## HfZr2S6 in P-3m1, No. 164, (11-20) facet, slab thickness = 9.4 Å
r²SCAN results
mean distance to the nearest neighbour: 2.486 Å
distance between the film's outermost nuclei: 8.700 Å
shortest distance between two atoms: 2.468 Å

## YSc2N3 in Cmcm, (100) surface, 5.7 Å film
HSE results
mean distance to the nearest neighbour: 2.053 Å
distance between the film's outermost nuclei: 3.857 Å
shortest distance between two atoms: 1.982 Å

## Ta4Mn in I4/m, No. 87, (110) facet, slab thickness = 10.2 Å
r²SCAN results
mean distance to the nearest neighbour: 2.631 Å
distance between the film's outermost nuclei: 8.591 Å
shortest distance between two atoms: 2.486 Å

## Sr2MnO3F in P4/nmm, No. 129, (100) facet, slab thickness = 9.5 Å
r²SCAN results
remark: not the ground state
mean distance to the nearest neighbour: 2.149 Å
distance between the film's outermost nuclei: 7.957 Å
shortest distance between two atoms: 1.801 Å

## Rh8Cu in I4/mmm, No. 139, (100) facet, slab thickness = 8.0 Å
r²SCAN results
mean distance to the nearest neighbour: 2.559 Å
distance between the film's outermost nuclei: 6.496 Å
shortest distance between two atoms: 2.531 Å

## HfFe6Sn6 in P6/mmm, No. 191, (10-11) facet, slab thickness = 4.1 Å
GGA-PBEsol results
remark: not the ground state
mean distance to the nearest neighbour: 2.547 Å
distance between the film's outermost nuclei: 3.764 Å
shortest distance between two atoms: 2.334 Å

## Y6As5Bi in C2/m, (010) surface, 6.2 Å film
r²SCAN results
mean distance to the nearest neighbour: 2.890 Å
distance between the film's outermost nuclei: 4.286 Å
shortest distance between two atoms: 2.822 Å

## Ti2Pt3Cu3 in R32, No. 155, (10-10) facet, slab thickness = 6.1 Å
r²SCAN results
mean distance to the nearest neighbour: 2.522 Å
distance between the film's outermost nuclei: 4.339 Å
shortest distance between two atoms: 2.447 Å